First-principles data

intermetallic Ru₄NiAl₅ (P4/mmm) by DFT (PBEsol) -> density of states within about 0.4 eV of the Fermi level 0.623 states/eV per atom